compound	space group	theory	result
Mg2NTe	P6_3/mmc	DFT-r2SCAN	crystal density 4.72 g/cm3; E_hull (compound itself excluded from the hull) 181 meV per atom; E_coh 3.36 eV/atom; N(E_F) 0.20 per eV per atom
cerium hafnium oxide (CeHf7O16)	P2	DFT-r2SCAN	enthalpy of formation -3.7 eV/atom